Computed values

Crystal, Symmetry, Case, Theory, Result
Cu2InAlTe4, I-4, "(110) surface, ending in Te over CuAl and, on the other side, ending in CuInTe2 over Te", r²SCAN+rVV10, average surface formation energy 0.50 J/m^2; mean tensile surface stress τ (in-plane average) 0.4 N/m
CCo2RuSc, "P4/mmm, No. 123", "(100) face, top layer CoRuC, then ScCo and, on the other side, top layer ScCo, then CoRuC", r²SCAN, average surface formation energy 2.24 J/m^2; mean tensile surface stress τ (in-plane average) 2.8 N/m
Heusler Co2SnZr, -, "(111) face, top layer Zr, then Co and, on the other side, top layer Co, then Sn", r²SCAN, average surface formation energy 2.20 J/m^2; mean tensile surface stress τ (in-plane average) 1.3 N/m
FeGa, R-3m, "(02-21) surface, ending in Fe over Ga and, on the other side, ending in Ga over 2 Fe", r²SCAN, average surface formation energy 1.60 J/m^2; mean tensile surface stress τ (in-plane average) 1.8 N/m
H7LiMg2Ru, "P63/mmc, No. 194", "(10-11) face, top layer H (out of MgH2), then MgH (out of MgH2), Li (out of LiMgH3) and 2 H and, on the other side, top layer MgH3 (out of LiMgH3), then H (out of MgH2), Ru, MgH (out of MgH2) and LiMgH3", r²SCAN, average surface formation energy 0.68 J/m^2; offset of occupied surface levels above the VB edge 0.34 eV; mean tensile surface stress τ (in-plane average) 0.5 N/m
BaCu2F2S2Sr, "P4mm, No. 99", "(100) face, top layer SrCuSF, then BaCuSF and, on the other side, top layer BaCuSF, then SrCuSF", r²SCAN, average surface formation energy 0.58 J/m^2; empty surface state depth below EC 0.59 eV; mean tensile surface stress τ (in-plane average) -0.4 N/m
Al2Y3Zn, "P4/mmm, No. 123", "(001) face, top layer Zn, then Y and, on the other side, top layer Y, then Al, Y and Al", r²SCAN, average surface formation energy 1.45 J/m^2; mean tensile surface stress τ (in-plane average) 1.1 N/m
NNi8, "Fm-3m, No. 225", "(110) face, top layer Ni4N, then 4 Ni and, on the other side, top layer 4 Ni, then Ni4N", r²SCAN, average surface formation energy 2.23 J/m^2; mean tensile surface stress τ (in-plane average) 1.6 N/m
Ba8Bi4OF2, I4/mmm, "(101) surface, ending in BaO over Ba and, on the other side, ending in Ba over Bi, Ba and F", r²SCAN+rVV10, average surface formation energy 0.62 J/m^2; mean tensile surface stress τ (in-plane average) 0.3 N/m
CoFeGa, "I4mm, No. 107", "(101) face, top layer Fe, then Ga and, on the other side, top layer Co, then Ga", r²SCAN, average surface formation energy 1.95 J/m^2; mean tensile surface stress τ (in-plane average) 1.2 N/m
AuNi3Si6, "R-3m, No. 166", "(10-11) face, top layer Ni, then Si, Si, Ni and Si and, on the other side, top layer Si, then Au", r²SCAN, average surface formation energy 1.61 J/m^2; mean tensile surface stress τ (in-plane average) 0.6 N/m
CoO6Sr3Y, "R-3c, No. 167", "(10-11) face, top layer half a plane of O, then Co and, on the other side, top layer half a plane of O, then O and Sr", r²SCAN+U, average surface formation energy 1.60 J/m^2; mean tensile surface stress τ (in-plane average) -0.2 N/m
Pd2Sc7Se2, "Imm2, No. 44", "(010) face, top layer ScSe2, then Sc and, on the other side, top layer Sc, then Sc and Sc", r²SCAN, average surface formation energy 1.06 J/m^2; mean tensile surface stress τ (in-plane average) 0.7 N/m
CaPd5, "P6/mmm, No. 191", "(10-11) face, top layer half a plane of Pd, then Pd and Pd and, on the other side, top layer half a plane of Pd, then CaPd2", r²SCAN, average surface formation energy 1.48 J/m^2; mean tensile surface stress τ (in-plane average) 1.3 N/m
Ga2Mn3SiTb3, "P-62m, No. 189", "(10-10) face, top layer Tb, then Ga and Mn", r²SCAN, average surface formation energy 1.55 J/m^2; mean tensile surface stress τ (in-plane average) 1.4 N/m
NiSc6Te2, "P-62m, No. 189", "(0001) face, top layer Sc3Te2, then Sc3Ni and, on the other side, top layer Sc3Ni, then Sc3Te2", r²SCAN, average surface formation energy 1.17 J/m^2; mean tensile surface stress τ (in-plane average) 0.8 N/m
Ca2MgMoO6, "P21/c, No. 14", "(001) face, top layer Ca2O2, then 2 O and, on the other side, top layer 2 O, then MgMo", r²SCAN, average surface formation energy 1.27 J/m^2; offset of occupied surface levels above the VB edge 0.78 eV; mean tensile surface stress τ (in-plane average) 1.0 N/m
skutterudite BaGe12Pt4, -, "(100) face, top layer 3 Ge (out of 4 Ge), then 4 Pt and, on the other side, top layer Ge (out of 4 Ge), then BaGe4, 4 Ge and 4 Pt", r²SCAN, average surface formation energy 0.94 J/m^2; mean tensile surface stress τ (in-plane average) -0.2 N/m
Au2InZr2, "P4/mbm, No. 127", "(100) face, top layer In, then Au and, on the other side, top layer Au, then Zr", r²SCAN, average surface formation energy 1.53 J/m^2; mean tensile surface stress τ (in-plane average) 3.0 N/m
GdPt4In, F-43m, "(110) surface, ending in 2 Pt over GdPt2In and, on the other side, ending in GdPt2In over 2 Pt", r²SCAN, average surface formation energy 1.41 J/m^2; mean tensile surface stress τ (in-plane average) 2.1 N/m
SrMo6S8, R-3, "(10-11) surface, ending in Sr over S and, on the other side, ending in S over MoS", r²SCAN, average surface formation energy 0.62 J/m^2; mean tensile surface stress τ (in-plane average) -0.3 N/m
Cu2HgSSiTe3, "Cm, No. 8", "(11-1) face, top layer half a plane of Hg, then S and, on the other side, top layer half a plane of Hg, then Te", r²SCAN+rVV10, average surface formation energy 0.49 J/m^2; mean tensile surface stress τ (in-plane average) -0.4 N/m
TiNbIr2, P4/mmm, "(100) surface, ending in TiNb over 2 Ir and, on the other side, ending in 2 Ir over TiNb", r²SCAN, average surface formation energy 2.86 J/m^2; mean tensile surface stress τ (in-plane average) 2.5 N/m
Cr4Cu3O24P6, "P-1, No. 2", "(001) face, top layer half a plane of O, then Cr", r²SCAN+U, average surface formation energy 0.69 J/m^2; mean tensile surface stress τ (in-plane average) 0.7 N/m